Simulation summary

HSE run on monoclinic Hf2Pt2GaBi (Cm) (remark: doubtful: it includes the strain energy of another functional's geometry) finished: relative energy vs. I-42d ordering = -3.016 meV per atom
HSEsol run on orthorhombic Ga2SiSe (Aem2) (remark: doubtful: it includes the strain energy of another functional's geometry) finished: relative energy vs. I-42d ordering = 26.22 meV per atom
GGA-PBEsol run on orthorhombic Ta2Co2AlAs (Pmm2) finished: relative energy vs. I-42d ordering = 3.951 meV per atom
HSE run on tetragonal cadmium tin phosphide (P-4m2) (remark: doubtful: it includes the strain energy of another functional's geometry) finished: relative energy vs. I-42d ordering = 25.32 meV per atom